DFT results

Calculations on a (010) film of Ga (about 12 Å thick) with DFT-LDA (remark: doubtful) yield a density of states within about 0.2 eV of the Fermi level of 0.412 states/eV per atom.
With r²SCAN, we obtain for Sn6AuNi(10-10) in R-3, no. 148 (9.2-Å-thick slab) a work function of 4.12 eV.
Calculations on BiHg7O8 in P1, no. 1 (middle dopant–dopant configuration) with r²SCAN+D3(BJ) yield a shortest distance between the two Bi atoms of 4.364 Å.
With WC, we obtain for AlCuLaSi2(100) in I-4m2, no. 119 (6.1-Å-thick slab) (remark: doubtful: it includes the strain energy of another functional's geometry) a surface energy of 1.31 J/m².
Calculations on a (010)-cut slab of Ag3Pt (approximately 8 Å thick, {110} in cubic notation, with cadmium replacing the outermost silver) with HSE yield a calculated band gap of 0.00 eV.
Calculations on a neutral Co-on-Sb antisite in CoNiInSb in Pmma (32-atom cell) with GGA-PBEsol yield a density of states within about 0.4 eV of the Fermi level of 0.773 states/eV per atom, a spin polarisation near the Fermi level of -35.23 %, a net spin moment of the cell of 8.006 μB and a largest spin moment on one atom of 1.957 μB.
With r²SCAN, we obtain for a neutral O interstitial (O(i)) in Cu3Pd2 in C2/m, no. 12 (supercell of 30 atoms) a largest shift of a host atom of 0.462 Å.
With r²SCAN, we obtain for Ga2AgRh2(100) in P4/mbm, no. 127 (3.5-Å-thick slab) a surface energy of 1.63 J/m².
Calculations on a P-for-S substitution (PS) in Cu2MgSiS2Se2 in C2, no. 5 (on 1 of 8 sublattice sites) with r²SCAN yield a lattice constant a of 11.92 Å, a lattice constant b of 5.521 Å, a lattice constant c of 5.532 Å, a mean distance from the doped site to its 4 nearest neighbours of 2.278 Å and a change in volume per atom of 0.418 %.
Calculations on a Na-for-Ca substitution (NaCa) (6-fold site) in RuLaCa2O6 in Pc, no. 7 (on 1 of 8 sublattice sites) with SevenNet-l3i5 (machine-learned potential) (remark: not the ground state) yield a substitution energy of 3.02 eV.
With r²SCAN, we obtain for InTi2ZrB in P2/m, no. 10 a lattice constant a of 4.367 Å, a lattice constant b of 4.367 Å and a lattice constant c of 4.598 Å.
With GGA-PBEsol, we obtain for a Mo-for-W substitution (MoW) in Ti2WSiC4 in P3m1, no. 156 (on 1 of 4 sublattice sites) a substitution energy of -0.07 eV.